Calculated properties

BaHfTe3 (Pnma) was studied in PBE (remark: doubtful: the gap is so narrow that the bands may be inverted), where its mh* (harmonic average over directions) equals 0.154 m_0.
CaSn3Ta4O14 (R-3m) was studied in PBEsol (remark: doubtful), where its mh* (harmonic average over directions) equals 0.826 m_0.
ordered CsYHgSe₂.₅S₀.₅ (Amm2) was studied in r2SCAN, where its mh* (harmonic average over directions) equals 0.546 m_0 and its mixing energy relative to CsYHgSe₃ and CsYHgS₃ in the Cmcm structure equals 0.051 meV per atom.
Within PBE+D3(BJ), In6Te3Se2S (Cm) is found to have a mh* (harmonic average over directions) of 0.258 m_0 and a mixing energy relative to In₆Se₅S and In₆Te₅S in the Cm structure of 9.087 meV per atom.
Within PBE, LaYTa₂O₈ (P2) is found to have a mh* (harmonic average over directions) of 2.086 m_0.
Within PBE, SnGeSi₄O₁₂ (C2) is found to have a mh* (harmonic average over directions) of 3.323 m_0 and a mixing energy relative to SnSi₂O₆ and GeSi₂O₆ in the C2/c structure of 7.492 meV per atom.
ordered W₀.₅Mo₀.₅SSe (Pm) was studied in LDA, where its mh* (harmonic average over directions) equals 0.864 m_0.
A freestanding sheet of β-GaSe (P6₃/mmc) (layer count 2) was studied in r2SCAN+D4, where its mh* (harmonic average over directions) equals 2.033 m_0.
Within PBE, Cs₄LiAgV₂O₈ (Cm) (remark: doubtful) is found to have a mh* (harmonic average over directions) of 7.303 m_0.
A freestanding sheet of CdCl₂ (R3̄m) (layer number N = 1) was studied in rVV10, where its mh* (harmonic average over directions) equals 1.087 m_0.
WMo₂S₆ (Cm) was studied in PBE, where its mh* (harmonic average over directions) equals 0.741 m_0.
YLuSi₂O₇ (C2) was studied in PBEsol, where its mh* (harmonic average over directions) equals 2.568 m_0, its G_Hill equals 62.46 GPa, its Young's modulus (Voigt–Reuss–Hill average) equals 164.3 GPa, its ω_max(Γ) of the simulation cell equals 1062 cm-1 and its mixing energy relative to Lu₂Si₂O₇ and Y₂Si₂O₇ in the C2/m structure equals -0.384 meV per atom.